alpha-Al2O3 (R-3c, No. 167), carbon–fluorine defect pair (C_Al–F_O), most stable configuration of each charge state / DD-r²SCAN (remark: not checked against measurements) / relaxation volume (charge state +1, electron reservoir at the VBM) -0.2 Å³ / defect relaxation volume in charge state +1 at EF = E_CBM 7.8 Å³
Zr3Al (Pm-3m, No. 221), antisite–interstitial pair (Zr_Al + Al_i), lowest-energy configuration found / DFT (r2SCAN) / defect relaxation volume (108-site supercell) 35.9 Å³